Calculated properties

orthorhombic La₅N₉Si₃ (110) surface [Cmce], outermost layer half a layer of La₄N₄, subsurface La, from the bulk band edges by HSE06 -> ionization potential 3.28 eV
tetragonal Ga₃Ru (100) surface [P4₂/mnm], outermost layer half a layer of Ga, subsurface RuGa₂, from the bulk band edges by r2SCAN -> ionization potential 4.79 eV
monoclinic Ba₂O₅Y₂ (001) surface [C2/m], outermost layer half a layer of O, subsurface Ba, from the bulk band edges by r2SCAN -> ionization potential 2.87 eV
tetragonal AsCuIn₂S₂ (101) surface [I-4m2], outermost layer S, subsurface In by r2SCAN -> work function 4.81 eV
GeNb2O6 [Cc], Ga on Ge's site by r2SCAN with HSE06 band edges -> transition level above valence band (+1/0) 1.56 eV, transition level below conduction band (+1/0) 1.13 eV, transition level above valence band (0/-1) 1.80 eV, transition level below conduction band (0/-1) 0.89 eV
Föppl-structure dilithium peroxide, neutral Li vacancy defect, Li-rich chemical potential, lattice site 2c, frac. coords. [1/3, 2/3, 0.25] by r2SCAN -> formation energy 3.79 eV
orthorhombic CaO₅Ti₂ [Pbam], substitutional N impurity at the O site, Wyckoff position 4h (0.16, 0.07, 0.5) by r2SCAN with HSE06 band edges (remark: further charges may be stable) -> zero phonon line (electron capture at charge 0) 2.48 eV, relaxation energy (electron capture at charge 0) 1.06 eV, mean phonon energy (electron capture at charge 0) 66 meV, lower bound on the Huang Rhys factor (electron capture at charge 0) 16.1, classical barrier to nonradiative capture (electron capture at charge 0) 0.48 eV, emission peak if radiative (electron capture at charge 0) 1.43 eV
triclinic PbC₁₂N₄H₁₀Br₂ [P-1], substitutional O impurity at the N site, Wyckoff 2i, x = 0.49, y = 0.56, z = 0.47, at equilibrium with the decomposition phases by r2SCAN+rVV10 with HSE06 band edges (remark: further charges may be stable) -> formation energy with Fermi level at valence band top (charge +1) 1.12 eV, formation energy with Fermi level at valence band top (charge 0) 1.93 eV, formation energy with Fermi level at valence band top (charge -1) 5.15 eV